First-principles data

Q: What does HSE06+D3 give for ordered Sb2Se0.75S2.25 in P-1?
A: The calculated minimum direct band gap is 1.63 eV, the calculated energy gap including spin-orbit interaction is 1.53 eV, the density is 5.28 g/cc and the ΔE vs. competing phases is 3 meV atom⁻¹.